First-principles data

At the PBEsol on r2SCAN+rVV10 geometries level, a Pca2_1 ZrO2 (110) slab in vacuum (12 cation layers) (polar axis ∥ c, adsorbate-free) (remark: not checked against measurements) shows a surface energy (mean of both faces) of 1.53 J/m2, an energy relative to the bulk monoclinic (P21/c) phase of 348.0 meV per cation, an energy of the crystal that it was cut from relative to the bulk monoclinic (P21/c) phase of 52.3 meV per cation and a magnitude of the difference between its faces' vacuum levels of 0.01 eV.